Computed values

1. H⁻ formation from gaseous CHI by electron-induced ion-pair dissociation, leaving CI⁺: B2GP-PLYP-D3(BJ)//ωB97X-D3(BJ) (remark: not checked against measurements; a ground state's spin is unsure) thermochemical reaction threshold ΔE(0 K) 11.34 eV
2. electron-impact dissociative attachment of NiOCl gas forming NiO and Cl⁻: ωB97M-V//ωB97X-D3(BJ) (remark: not checked against measurements) thermochemical reaction threshold ΔE(0 K) 0.00 eV
3. the gas-phase dissociative electron attachment e⁻ + As(vinyl)2 → As(vinyl) + C2H3⁻: ωB97M-V//ωB97X-D3(BJ) (remark: not checked against measurements) thermochemical reaction threshold ΔE(0 K) 2.38 eV
4. electron-induced cleavage of a free Mo(C$_2$H$_4$)(CO) molecule into neutral Mo(CO), the C$_2$H$_4$⁺ fragment ion and 2 outgoing electrons: B2GP-PLYP-D3(BJ)//ωB97X-D3(BJ) (remark: not checked against measurements; a ground state's spin is unsure) thermochemical reaction threshold ΔE(0 K) 11.96 eV
5. gas-phase ion-pair formation e⁻ + SiCpH → SiH⁺ + Cp⁻ + e⁻: B2GP-PLYP-D3(BJ)//ωB97X-D3(BJ) (remark: not checked against measurements) thermochemical reaction threshold ΔE(0 K) 9.16 eV
6. gas-phase negative-ion formation process InF + e⁻ → F + In⁻: CCSD(T)//ωB97X-D3(BJ) (remark: not checked against measurements; an atom's spin-orbit lowering may be too small) thermochemical reaction threshold ΔE(0 K) 5.07 eV
7. gas-phase dissociative electron attachment e⁻ + Ti(NMe2)2(OH) → Ti(NMe2)(OH) + NMe2⁻: B2GP-PLYP-D3(BJ)//ωB97X-D3(BJ) (remark: not checked against measurements) thermochemical reaction threshold ΔE(0 K) 3.16 eV
8. gas-phase dissociative ionization e⁻ + Si(OMe)3(OAc) → Si(OMe)3⁺ + OAc + 2 e⁻: r2SCAN-D4//ωB97X-D3(BJ) (remark: not checked against measurements) thermochemical reaction threshold ΔE(0 K) 11.13 eV
9. gas-phase ion-pair formation e⁻ + Ga(MeCp)Me → Ga(MeCp)⁺ + CH3⁻ + e⁻: B2GP-PLYP-D3(BJ)//ωB97X-D3(BJ) (remark: not checked against measurements) thermochemical reaction threshold ΔE(0 K) 8.17 eV
10. gas-phase dissociative ionization e⁻ + iPrOH → CH3CH(CH2)OH + H⁺ + 2 e⁻, parent molecule: isopropanol: r2SCAN-D4//ωB97X-D3(BJ) thermochemical reaction threshold ΔE(0 K) 17.71 eV
11. gas-phase dissociative ionization e⁻ + RhCp(CO)(PMe3) → RhCp(CO)⁺ + PMe3 + 2 e⁻: PBE0-D3(BJ)//ωB97X-D3(BJ) (remark: not checked against measurements) thermochemical reaction threshold ΔE(0 K) 9.41 eV
12. electron-impact dissociative attachment of CCl$_2$Br gas forming CClBr and Cl⁻: r2SCAN-D4//ωB97X-D3(BJ) (remark: not checked against measurements) thermochemical reaction threshold ΔE(0 K) -0.48 eV
13. gas-phase dissociative electron attachment e⁻ + Se(NH2)(OiPr) → Se(NH2)⁻ + OiPr: PBE0-D3(BJ)//ωB97X-D3(BJ) (remark: not checked against measurements) thermochemical reaction threshold ΔE(0 K) 0.91 eV
14. F⁻ formation from gaseous SiFCl by electron-induced ion-pair dissociation, leaving SiCl⁺: r2SCAN-D4//ωB97X-D3(BJ) (remark: not checked against measurements) thermochemical reaction threshold ΔE(0 K) 10.44 eV
15. the gas-phase ion-pair formation e⁻ + GaH2(PH3) → GaH(PH3)⁺ + H⁻ + e⁻: r2SCAN-D4//ωB97X-D3(BJ) (remark: not checked against measurements) thermochemical reaction threshold ΔE(0 K) 8.63 eV
16. gas-phase dissociative ionization e⁻ + Mo(NtBu)2(NH2)2 → Mo(NtBu)(NH2)2 + NtBu⁺ (rearranged) + 2 e⁻: PBE0-D3(BJ)//ωB97X-D3(BJ) (remark: not checked against measurements; a ground state's spin is unsure) thermochemical reaction threshold ΔE(0 K) 10.85 eV
17. gas-phase ion-pair formation e⁻ + BF3(SMe2) → BF3⁻ + Me2S⁺ + e⁻: B2GP-PLYP-D3(BJ)//ωB97X-D3(BJ) (remark: not checked against measurements) thermochemical reaction threshold ΔE(0 K) 9.50 eV
18. gas-phase dissociative ionization e⁻ + TeH(vinyl) → Te(vinyl) + H⁺ + 2 e⁻: r2SCAN-D4//ωB97X-D3(BJ) (remark: not checked against measurements) thermochemical reaction threshold ΔE(0 K) 16.20 eV
19. gas-phase dissociative electron attachment e⁻ + ZrCpBr → ZrCp⁻ + Br: CCSD(T)//ωB97X-D3(BJ) (remark: not checked against measurements) thermochemical reaction threshold ΔE(0 K) 4.15 eV
20. electron-attachment-induced CF$_3$ loss from gas-phase CF$_3$CF$_2$CH$_3$ giving CH$_3$CF$_2$⁻, parent molecule: 1,1,1,2,2-pentafluoropropane: B2GP-PLYP-D3(BJ)//ωB97X-D3(BJ) (remark: not checked against measurements) thermochemical reaction threshold ΔE(0 K) 3.36 eV
21. gas-phase dissociative electron attachment e⁻ + SeH(NHMe) → Se(NHMe)⁻ + H: r2SCAN-D4//ωB97X-D3(BJ) (remark: not checked against measurements) thermochemical reaction threshold ΔE(0 K) 1.38 eV
22. electron-impact dissociative attachment of YCl$_3$ gas forming YCl$_2$ and Cl⁻: B2GP-PLYP-D3(BJ)//ωB97X-D3(BJ) (remark: not checked against measurements) thermochemical reaction threshold ΔE(0 K) 1.72 eV
23. gas-phase EI fragmentation OCH$_2$CF$_3$ + e⁻ → [CF$_3$CHO]⁺ + H + 2e⁻, parent molecule: 2,2,2-trifluoroethoxyl radical: ωB97M-V//ωB97X-D3(BJ) (remark: not checked against measurements) thermochemical reaction threshold ΔE(0 K) 12.07 eV
24. electron-impact dissociative attachment of AsOF$_2$ gas forming AsOF and F⁻: B2GP-PLYP-D3(BJ)//ωB97X-D3(BJ) (remark: not checked against measurements) thermochemical reaction threshold ΔE(0 K) -1.16 eV